DFT results

formula, symmetry, functional, result
hexagonal Zr₅NiSb₃, P6₃/mcm, DFT (r2SCAN), resistivity times mean free path along worst axis 32.9 ×10⁻¹⁶ Ω m²
Th2OsAg, P21/m, DFT (r2SCAN), interband ε2 (0.5 eV) 79; interband ε2 (0.75 eV) 47; interband ε2 (1 eV) 35; interband ε2 (1.25 eV) 28; interband ε2 (1.5 eV) 24; interband ε2 (2 eV) 20